* C30H24Cl2N8O2 [P-1]: r2SCAN+rVV10 mean atoms-in-molecules (AIM) basin volume for C 10.0 Å3, mean atoms-in-molecules (AIM) basin volume for H 6.0 Å3, mean atoms-in-molecules (AIM) basin volume for O 15.3 Å3, mean atoms-in-molecules (AIM) basin volume for N 16.0 Å3, mean atoms-in-molecules (AIM) basin volume for Cl 31.9 Å3